Simulation summary

monoclinic CsRu3O6 in No. 11 / r2SCAN+U / crystal density 5.11 g cm⁻³ / energy above the lowest-energy combination of other phases 35 meV/atom
cubic Mg4TeSe3 in No. 221 / r2SCAN+rVV10 / crystal density 4.39 g cm⁻³ / energy above the lowest-energy combination of other phases 56 meV/atom / cohesion energy 3.54 eV atom⁻¹
hexagonal ZrTe (zirconium monotelluride) in No. 187 / r2SCAN+rVV10 / crystal density 7.57 g cm⁻³ / energy above the lowest-energy combination of other phases -52 meV/atom / cohesion energy 5.32 eV atom⁻¹ / DOS(E_F) 0.12 per eV per atom
WRe in P21/m, no spin / DFT-r2SCAN / crystal density 20.00 g cm⁻³ / cohesion energy 7.70 eV atom⁻¹ / DOS(E_F) 0.558 per eV per atom
1T-tin(IV) sulfide / vdW-DF-cx / crystal density 4.45 g cm⁻³ / energy above the lowest-energy combination of other phases -48 meV/atom; vs measured: density 4.5 g/cm³ (berndtite, synthetic)
Ni2ZnGe in Fm-3m / DFT-r2SCAN / crystal density 8.99 g cm⁻³ / cohesion energy 3.86 eV atom⁻¹ / DOS(E_F) 0.444 per eV per atom
orthorhombic BiSbO3 in No. 62 / r2SCAN+rVV10 / crystal density 7.37 g cm⁻³ / cohesion energy 4.18 eV atom⁻¹
triclinic CuHgBe2InTe5 in No. 1 / DFT-r2SCAN / crystal density 6.18 g cm⁻³ / energy above the lowest-energy combination of other phases 25 meV/atom / cohesion energy 2.92 eV atom⁻¹
rhombohedral Li2ZnF4 in No. 148 / DFT-r2SCAN / crystal density 2.87 g cm⁻³ / energy above the lowest-energy combination of other phases 66 meV/atom / cohesion energy 4.02 eV atom⁻¹
α-quartz BeF2 in P3121 / r2SCAN+rVV10 / crystal density 2.49 g cm⁻³ / energy above the lowest-energy combination of other phases -1910 meV/atom / cohesion energy 5.41 eV atom⁻¹; vs measured: BeF2 (amorphous): density 1.986 g/cm³ (298 K); BeF2 (phase not stated): cohesive energy 1502 kJ/mol (atomization energy of the solid, per formula unit)
trigonal Bi2MgO6 (magnesium bismuthate) in No. 150 / DFT-r2SCAN / crystal density 7.77 g cm⁻³ / energy above the lowest-energy combination of other phases 64 meV/atom / cohesion energy 3.93 eV atom⁻¹
monoclinic VMoO5 (vanadyl molybdate) in No. 12 / r2SCAN+U / crystal density 4.09 g cm⁻³ / energy above the lowest-energy combination of other phases 38 meV/atom